When Cu(BF₄)F [P4/n] is calculated with r2SCAN+U, the formation energy is -2.56 eV per atom.
When Sc2Pt3Sn [P-3m1] is calculated with DFT-r2SCAN, the electron occupation of the 3d subshell per scandium atom is 1.8, the occupied Sc 3d band center relative to the Fermi level is -3.05 eV, the electron occupation of the 5d subshell per platinum atom is 9.1, the occupied Pt 5d band center relative to the Fermi level is -3.60 eV, the electron occupation of the 5s subshell per tin atom is 1.4 and the occupied Sn 5s band center relative to the Fermi level is -8.25 eV.
When ordered Sc₃Ga₀.₂₅Al₀.₇₅ [P4/mmm] is calculated with DFT-r2SCAN, the average Bader volume of Sc is 15.9 Å³, the average Bader volume of Ga is 35.1 Å³ and the average Bader volume of Al is 36.6 Å³.
We ran r2SCAN+rVV10 shifted to the HSE06 gap on VMo₂Se₂S₄ [P3m1] and found that its theoretical absorption threshold measured from the band-gap energy is 0.50 eV, its direct absorption edge (α = 10 μm⁻¹) is 1.40 eV, its α at 589 nm (direct transitions only) is 13 per μm and its ideal solar cell efficiency for a 0.5 μm thick absorber with direct absorption only is 18.0 %.
When Tm₅Sb₃ [Pnma] is calculated with r2SCAN+rVV10, the DOS(EF) (with SOC) is 0.63 per eV per atom.
When SrNiIn [Pnma] is calculated with DFT-r2SCAN, the bandwidth of hyperbolic dispersion is 0.00 eV and the mean imaginary part of the interband dielectric function from 800 to 2500 nm is 33.
We ran DFT-r2SCAN on HfCuIn [Cmcm] and found that its Cu NQCC (absolute value) is 4.08 MHz, its highest ν_NQR(Cu) is 2.29 MHz, its In-site Vzz is -9.32 ×10²¹ V/m², its asymmetry parameter η of the In EFG tensor is 0.77, its In NQCC (absolute value) is 174 MHz and its highest ν_NQR(In) is 27.6 MHz.
We ran DFT-r2SCAN on TaCo3B2 [Imma] and found that its elastic tensor component C44 is 199 GPa, its elastic tensor component C55 is 184 GPa and its elastic tensor component C66 is 124 GPa.
We ran DFT-r2SCAN on Ca2InSnN [P4/mmm] and found that its V/N is 21.7 A^3/atom.
We ran DFT-r2SCAN on ThCo₂As₂ [P4/nmm] and found that its bulk modulus B0 is 158 GPa.
When MnScCr₂Se₆ [R3] is calculated with DFT-r2SCAN, the formation energy is -1.02 eV per atom.
We ran r2SCAN shifted to the HSE06 gap + SOC on Li₄US₅ [I4/m] and found that its theoretical absorption threshold measured from the band-gap energy is 0.02 eV, its direct absorption edge (α = 10 μm⁻¹) is 1.91 eV, its α at 589 nm (direct transitions only) is 21 per μm and its ideal solar cell efficiency for a 0.5 μm thick absorber with direct absorption only is 25.4 %.